Calculations on RuCu2 (Fm-3m) (on the lattice of CoCu2) with PBE yield an average electron speed at the Fermi level of 2.613 10⁵ m/s, an elastic stiffness coefficient c11 of 202.7 GPa, an elastic stiffness coefficient c12 of 213.2 GPa, an elastic stiffness coefficient c44 of -22.75 GPa and a largest single-site spin moment (m_max) of 1.317 Bohr magnetons.
With WC, we obtain for AuCu3-type YIn3 (remark: doubtful) an average electron speed at the Fermi level of 6.476 10⁵ m/s.
With PBEsol, we obtain for ordered TiSi0.5Ge0.5 (P-6m2) (-2% biaxial strain in the (11-20) plane) an average electron speed at the Fermi level of 3.240 10⁵ m/s, an elastic strain energy of 4.974 meV atom⁻¹ and a half-trace of the in-plane stress tensor (compression negative) of -2.095 GPa.
Calculations on NiCu (P-6m2) with LAK yield an average electron speed at the Fermi level of 3.785 10⁵ m/s.
Calculations on ordered Si0.5Ge0.5 (P6_3/mmc) with PBEsol yield an average electron speed at the Fermi level of 11.69 10⁵ m/s and an energy per atom referenced to the I-4m2 structure of 51.62 meV atom⁻¹.
Calculations on AgScO2 (P4/mmm) with PBE+D3(BJ) yield an average electron speed at the Fermi level of 2.140 10⁵ m/s, an elastic stiffness coefficient c11 of 329.2 GPa, an elastic stiffness coefficient c12 of 139.0 GPa, an elastic stiffness coefficient c13 of 26.48 GPa, an elastic stiffness coefficient c33 of 88.54 GPa and an elastic stiffness coefficient c44 of -13.89 GPa.
Calculations on rock-salt CdTe (Fm-3m) (+1% biaxial strain in the (001) plane, other dimensions held) with LDA yield an average electron speed at the Fermi level of 5.512 10⁵ m/s.
Calculations on Ni3Si (Pm-3m) (at 10 GPa) with revPBE yield an average electron speed at the Fermi level of 1.669 10⁵ m/s.
With revPBE, we obtain for ZnPbPSb (Pmm2) an average electron speed at the Fermi level of 4.255 10⁵ m/s.
With PBE, we obtain for NdSe (Fm-3m) (on the lattice of NdTe) an average electron speed at the Fermi level of 0.768 10⁵ m/s, a spin polarization near the Fermi level of 91.71 %, a G_VRH of 16.39 GPa, a Hill-averaged Young's modulus of 41.44 GPa, an elastic stiffness coefficient c11 of 46.65 GPa and an elastic stiffness coefficient c12 of 20.58 GPa.
With LDA+U, we obtain for CuSnO2 (P4mm) an average electron speed at the Fermi level of 3.333 10⁵ m/s.
Calculations on NiAs (F-43m) with r2SCAN (remark: doubtful) yield an average electron speed at the Fermi level of 6.847 10⁵ m/s.
With PW91, we obtain for ordered TaSi0.5Ge0.5 (Pmmm) (remark: doubtful) an average electron speed at the Fermi level of 7.050 10⁵ m/s.
With revPBE, we obtain for Ag an average electron speed at the Fermi level of 14.08 10⁵ m/s, a G_VRH of 25.14 GPa, a Hill-averaged Young's modulus of 68.42 GPa, an elastic stiffness coefficient c11 of 95.77 GPa, an elastic stiffness coefficient c12 of 74.88 GPa and an elastic stiffness coefficient c44 of 44.62 GPa. In the lab, it shows a shear modulus of 27 GPa (approximate), a Young's modulus of 80 GPa (bulk), a C11 of 129.8 GPa (fcc, single crystal, 100 K), a C12 of 91.5 GPa (single crystal, 293 K, ultrasonic) and a C44 of 44 GPa (fcc, single crystal).
With r2SCAN, we obtain for Mg3P (Pm-3m) (remark: doubtful) an average electron speed at the Fermi level of 8.793 10⁵ m/s.
With PBE, we obtain for fcc NiH an average electron speed at the Fermi level of 4.279 10⁵ m/s.